Calculated properties

r2SCAN gives a (100)-oriented orthorhombic Au2InSn surface [Pmmn] (8.5 Å thick film) an electronic DOS in a window of about ±0.2 eV centered on the Fermi energy of 0.433 states/eV per atom.
r²SCAN+rVV10+SOC predicts that a (10-10)-oriented trigonal Al2MoTi3 surface [P-3m1] (7.7 Å thick film) has an electronic DOS in a window of about ±0.2 eV centered on the Fermi energy of 0.831 states/eV per atom.
r2SCAN predicts that the (001) surface of Hf4NbN5 [I4/m] (9.0 Å film) has an electronic DOS in a window of about ±0.2 eV centered on the Fermi energy of 0.354 states/eV per atom.
PBEsol predicts that UPdGa [P-62m] has an electronic DOS in a window of about ±0.2 eV centered on the Fermi energy of 1.822 states/eV per atom, a spin polarization around the Fermi energy of 69.32 % and a maximum site-projected spin moment of 1.822 μB.